{"formula": "single Ag-for-Cu substitution in the uppermost atomic plane of Cu(100)", "xc": "RPBE on rescaled rev-vdW-DF2 geometries", "remark": "the same calculation in rev-vdW-DF2 missed its lab check on pure metals", "Ag_Cu defect formation energy with chemical potentials from solid Ag and solid Cu [eV]": -0.16, "segregation energy ΔE_seg referenced to a like site 5.4 Å beneath the surface (negative values favour this site) [eV]": -0.57}
{"formula": "adsorbed layer of N atoms on Al/Rh-terminated RhAl(110)", "case": "periodic surface cell of 1.01 square nanometres", "xc": "r2SCAN+rVV10//rev-vdW-DF2", "remark": "not checked against measurements", "adsorbate formation energy averaged over the layer, 1.0 nm⁻², with the chemical potential set by N2(g) [eV]": -0.06, "adsorbate formation energy averaged over the layer, 4.0 nm⁻², with the chemical potential set by N2(g) [eV]": -0.05}
{"formula": "MeSO3H adsorbed on amorphous HfO2 with 6.7 OH per nm²", "case": "coverage 0.84 per nm², intact", "xc": "HSE06-D3//r2SCAN+rVV10", "remark": "not checked against measurements; one small patch, and a learned potential made the glass; at best metastable, as a reacted form is lower in r2SCAN+rVV10", "binding energy to the surface (negative if bound) [eV]": -1.35}
{"formula": "amorphous Si3N4 with 4.3 NH2 and 4.3 NH per nm²", "case": "reaction N-H* + HfCl4 → N-HfCl3* + HCl at a full inhibitor layer of pivalic acid (bound by tBuCOOH + NH2* → C5H9O2* + NH3; 3.4 per nm²), less one molecule per cell,, 1.16 nm² cell, gas at 10 Pa", "xc": "transition-state theory on r2SCAN+rVV10", "remark": "not checked against measurements; from a constrained structure, not a true saddle; its edge-sharing tetrahedra may be unusually reactive; one patch of a glass that a learned potential made; the slab has a lower form; the true top may be higher; with estimated vibrations", "Arrhenius activation energy of the reaction from the adsorbed state at 250 °C [eV]": 1.87, "log10 of the first-order pre-exponential factor for reaction of the adsorbed species in s⁻¹ at 250 °C": 13.1, "decadic logarithm of the rate coefficient in s⁻¹ for reaction out of the adsorbed state at 250 °C": -4.9, "log10 of the reaction probability at 250 °C": -10.4}
{"formula": "hydroxylated rutile SnO2(110), with 4.7 terminal OH and 4.7 bridging OH per nm², after replacing 7.0 OH per nm² by Cl", "case": "reaction OH(surface) + 1/2 Cl2(g) → Cl(surface) + 1/2 O2(g) + 1/2 H2(g), in-plane supercell area: 1.29 nm2", "xc": "HSE06//r2SCAN+rVV10", "remark": "not checked against measurements; sensitive to the slab's thickness", "cumulative average reaction energy up to this coverage, starting from zero [eV]": 1.52}
{"formula": "Li/B co-substituted wurtzite ZnO with cation-site fractions of 25% Li and 25% B", "case": "0 GPa, Zn24Li12B12O48 quasirandom supercell, single configuration", "xc": "HSE", "remark": "the same calculation in r2SCAN+rVV10 missed its lab check", "basal-plane high-frequency permittivity ε∞,11, 3 ∥ c": 3.11, "ε∞ parallel to c": 3.13}
{"formula": "single Nb atom on freestanding single-vacancy (SV) graphene, one C atom removed", "xc": "RPBE on r2SCAN+rVV10 geometries", "remark": "not checked against measurements; leaving the opening costs more", "activation energy for penetration of the sheet from the site where it lands [eV]": 4.05}
{"formula": "amorphous mixed oxide of indium, gallium and zinc in the atomic proportions 4:2:3", "case": "Zn atom (bonded to 3 O; 3.50 Å from the defect) at an O vacancy holding one H (charge +1; as H on metal; the missing O was bonded to 2 In and 2 Zn; nearest metals Zn at 1.8 Å, Zn at 1.9 Å, In at 2.0 Å, In at 2.6 Å and In at 3.7 Å)", "xc": "r²SCAN", "remark": "not checked against measurements; a learned potential made the glass; without the cell's charged background, about 0.2 eV higher per unit of positive charge; with the core hole its sign may differ", "Zn 1s binding energy shift in the initial-state approximation, relative to the Zn mean in the pristine film [eV]": 0.50, "initial-state Zn 1s core-level binding energy shift relative to the same atom in the defect-free structure [eV]": -0.03}
{"formula": "polar orthorhombic (Pca21) HfO2 with Mg on 3.12% of the cation sites and compensating vacancies on 1.56% of the O sites", "case": "(001) film at 0% biaxial strain, one quasi-random Hf31MgO63 cell, uniform polarization reversal with the polar and spacer layers swapping roles", "xc": "HSE06 on r2SCAN+rVV10 geometries", "calculated E_gap (at the transition state) [eV]": 5.16}
{"formula": "oxygen-doped GaAs (F-43m) with a dopant concentration of 8.1×10²⁰ atoms/cm³ (3.7% of the arsenic replaced)", "case": "neutral dopants arranged periodically, fixed undoped r2SCAN cell, without spin-orbit interaction", "xc": "TASK on r2SCAN geometries", "remark": "not checked against measurements", "calculated energy gap of the pure host crystal [eV]": 1.543}
{"formula": "Zn(C2H5)(acac) adsorbed on Rh(111)", "case": "acac: acetylacetonate", "xc": "rev-vdW-DF2", "remark": "this method missed its lab check", "ΔE_ads (negative for stable adsorption) [eV]": -2.36, "formation energy relative to Zn(s), CH4(g), H2O(g) and H2(g) [eV]": 4.61}
{"formula": "TaCl5 on an otherwise clean Mo(110) surface", "case": "molecularly adsorbed at 0.89 per nm²", "xc": "rev-vdW-DF2", "remark": "at best metastable, as a reacted form is lower in r2SCAN+rVV10", "shortest interfacial Ta-Mo bond, adsorbate Ta to substrate Mo [angstrom]": 2.69}
{"formula": "2H-AlN", "case": "defect pair of a C dopant on a N site and a vacancy on the Al sublattice (C_N–V_Al), q = -2", "xc": "r²SCAN", "⟨q_Bader⟩ over 3 Al atoms at 2.3 Å from the defect centre [e]": 2.37, "⟨q_Bader⟩ over 3 N atoms at 2.6 Å from the defect centre [e]": -2.26, "⟨q_Bader⟩ over 5 Al atoms at 3.3 Å from the defect centre [e]": 2.40, "⟨q_Bader⟩ over 3 N atoms at 3.8 Å from the defect centre [e]": -2.37, "⟨q_Bader⟩ over 2 Al atoms at 3.8 Å from the defect centre [e]": 2.39, "⟨q_Bader⟩ over 2 Al atoms at 3.9 Å from the defect centre [e]": 2.39}
{"formula": "gaseous AuCl(C2Me2)", "case": "C2Me2: 2-butyne", "xc": "PBE0-D3(BJ)", "Au-Cl internuclear separation (center-ligand) [angstrom]": 2.239, "Au-C internuclear separation (center-ligand) [angstrom]": 2.127, "intrinsic atomic orbital charge on the central Au [e]": 0.56, "QTAIM atomic charge q(Au) at the central atom [e]": 0.32}
{"formula": "orthorhombic LuTe3", "sg": "Cmcm", "case": "at the r2SCAN equilibrium geometry, lattice constants ordered a < c < b", "xc": "LAK + Boltzmann transport with a constant mean free path", "remark": "the same calculation in r2SCAN missed its lab check; without dispersion, so weakly bound layers or chains may lie too far apart; so anisotropic that a polycrystal's value can lie far from the mean; numerically unsure, as it hardly conducts in one direction", "apparent carrier concentration from the magnitude of the mean Hall coefficient at 295 K [×10²² cm⁻³]": 1.82}
{"formula": "amorphous form of InGaZnO4", "case": "Zn atom (bonded to 3 O; to 4 O without the defect; 2.50 Å from the defect) at an O vacancy (charge 0; the missing O was bonded to 2 In, 1 Ga and 1 Zn; nearest metals Ga at 1.4 Å, In at 2.0 Å, Zn at 2.5 Å, In at 2.7 Å and Zn at 3.2 Å)", "xc": "r²SCAN", "remark": "such values missed their lab check; a learned potential made the glass", "electric quadrupole interaction constant C_Q(⁶⁷Zn) [MHz]": 46.0, "asymmetry ηQ of the quadrupole coupling tensor": 0.85}
{"formula": "surface dissociation step CH3C(CH)NCHCHN* + * → CH3C(C)NCHCHN* + H* on Al/Ni-terminated NiAl(110)", "xc": "RPBE//rev-vdW-DF2", "remark": "not checked against measurements", "ΔE_rxn (species adsorbed separately) [eV]": 0.53}
{"formula": "gas-phase reaction CrO2(OiPr)2 → CrO2(OiPr) + OiPr", "xc": "PBE0-D3(BJ)", "Cr-O internuclear distance to the outgoing ligand in the undissociated reactant [angstrom]": 1.726, "Σ(Wiberg-Mayer bond orders) to the leaving ligand": 0.89, "relaxed force constant of the bond that breaks [N/m]": 429, "QTAIM charge of the leaving ligand in the reactant [e]": -0.40, "De (frozen fragment geometries) [kJ mol⁻¹]": 339}
{"formula": "dissociation step *CH3N(CH)CH → *CH3NCH + *CH on the (110) facet of IrAl terminated by both Al and Ir", "xc": "harmonic transition-state theory on optB88-vdW//rev-vdW-DF2", "remark": "the same calculation in rev-vdW-DF2 missed its lab check on barriers", "log10 of the rate constant of the forward reaction in s⁻¹ at 200 °C": -2.4, "log10 of the rate constant of the forward reaction in s⁻¹ at 300 °C": 0.3, "log10 of the rate constant of the forward reaction in s⁻¹ at 400 °C": 2.1, "base-10 logarithm of the per-site reverse rate constant in s⁻¹ at 300 °C and unit coverages": 3.1}
{"formula": "lone Ru adatom at a square-microfaceted A step on Ir(111)", "xc": "GGA-PBEsol", "remark": "the same calculation in r2SCAN+rVV10 missed its lab check on metal adatoms; functionals disagree on its spin", "adsorption energy at the base of the step, with respect to an isolated atom (negative means binding) [eV]": -7.300}
{"formula": "Si vacancy near the interface of HfO2/SiO2 on Si0.75Ge0.25(001) strained to Si", "case": "1.7 Å into the Si0.75Ge0.25 from interface 1, the upper (001) face of Si0.75Ge0.25 against SiO2, at a site bonded to 1 Ge + 3 Si", "xc": "r²SCAN", "remark": "one site in one model; a nearby site is lower; a lower state of another sort isn't counted; includes a wider rearrangement of the stack; not converged with the cell's size; the same calculation in HSE06 missed its lab check", "effective correlation energy U for defect charge q = -1 [eV]": 0.52}
{"formula": "aqueous [MoO2(H3SiO4)(OH)(H2O)2]", "case": "octahedral, singlet, ligand bound by 1 O, protonated at O ×3; ligand, in any protonation state: silicate", "xc": "B3LYP-D4/C-PCM with 12 explicit outer waters", "mean length of the bonds between Mo and ligand O [angstrom]": 1.946, "average Mo–O(oxo) bond length [angstrom]": 1.717, "mean bond length ⟨Mo–OH⟩ [angstrom]": 1.894, "mean bond length ⟨Mo–Ow⟩ [angstrom]": 2.335, "number of hydrogen bonds accepted from the solute by outer-shell water molecules": 6, "number of H-bonds accepted by the solute from the outer waters": 7}
{"formula": "amorphous Ga2O3", "case": "O atom (bonded to 3 Ga at 1.88 to 1.90 Å) (the 2nd highest in coupling of 3 such), defect-free, quenched sample 1", "xc": "HSE06 on r2SCAN geometries", "remark": "such values missed their lab check; a learned potential made the glass", "nuclear quadrupole coupling constant C_Q of ¹⁷O [MHz]": 6.16}
{"formula": "amorphous SiO2 surface at a coverage of 4.1 OH per nm²", "case": "Cl atom (in ClSi; bonded to Si) of the adsorbed product of the step O-H* + (O)2SiCl2* → (O)3SiCl* + HCl (earlier: SiCl4 binds at O-H and loses Cl as HCl, then the grafted group loses Cl as HCl to another O-H), at a coverage of 0.69/nm²", "xc": "PBEsol ΔSCF on r2SCAN+rVV10 geometries", "remark": "its lab check passed, but had no case like this; one small patch, and a learned potential made the glass; the surface is metastable, as it has a lower form; the product may have lower forms", "Cl 2p3/2 BE (vs. E_vac of the adsorbate-free surface, one-point calibration to experiment) [eV]": 205.73}
{"formula": "3C-SiC", "case": "Sc dopant on a Si site (Sc_Si)", "xc": "HSE", "remark": "a further charge may be stable; not checked against measurements", "highest thermodynamically stable charge state [e]": 0.00, "lowest value of q among the stable charge states [e]": -1}
{"formula": "single Au atom on free-standing monolayer 1H-MoSe2 with a single Mo vacancy", "case": "at the relaxed adatom position", "xc": "r2SCAN+rVV10", "electrons lost by Au according to Bader charge analysis [e]": 0.06, "Hirshfeld magnetic moment of Au [Bohr magnetons]": 0.14, "total spin magnetic moment [Bohr magnetons]": 3, "shortest Au-Se distance [angstrom]": 2.48, "shortest Au-Mo distance [angstrom]": 2.94}
{"formula": "the gas-phase dissociation SiCl2(OSiH3) → SiCl2 + SiH3O", "xc": "CCSD(T)//ωB97X-D3(BJ)", "remark": "not checked against measurements", "bond dissociation energy at 0 K [eV]": 3.84}
{"formula": "unsupported (111) nanosheet comprising 5 cationic layers of orthorhombic Pca21-ZrO2", "case": "polar axis along c, 3 H2O adsorbed on each surface per 46 Å² cell", "xc": "LDA on r2SCAN+rVV10 geometries", "remark": "not checked against measurements", "parent-crystal ΔE vs. bulk monoclinic (P21/c) [meV per cation]": 40.1}
{"formula": "interstitial O in amorphous In-Ga-Zn-O with an In:Ga:Zn atomic ratio of 1:3:6", "case": "at a site where it rests at charge 0 as a peroxide ion, with O bonded to Ga at 1.93 Å, Ga at 1.95 Å, and O bonded to Zn at 1.97 Å, Zn at 2.05 Å, Fermi level at the conduction band minimum, against ½O2", "xc": "HISS", "remark": "a learned potential made the glass; not checked against measurements, and a related check on crystals missed; a single hole may be bound too weakly; one site in one model; includes a lasting rearrangement of the glass", "formation energy in charge state -1 [eV]": -0.65}
{"formula": "N(CH3)2 adsorbed on the (111) facet of CoSi2 with Si as the terminating layer", "xc": "rev-vdW-DF2", "remark": "this method missed its lab check", "reaction energy to form it from the gases CH4, NH3 and H2 [eV]": 0.95}
{"formula": "gas-phase ion-pair dissociation e⁻ + WH2Cl → WHCl⁺ + H⁻ + e⁻", "xc": "PBE0-D3(BJ)//ωB97X-D3(BJ)", "remark": "not checked against measurements", "0 K thermochemical threshold energy [eV]": 10.49}
{"formula": "protonation of adsorbed acac by N2H4* to form Hacac* and NH2NH* on Ni(111)", "case": "Hacac: acetylacetone (enol), acac: acetylacetonate", "xc": "optB88-vdW//rev-vdW-DF2", "remark": "not checked against measurements", "ΔE_rxn (species adsorbed separately) [eV]": -0.03}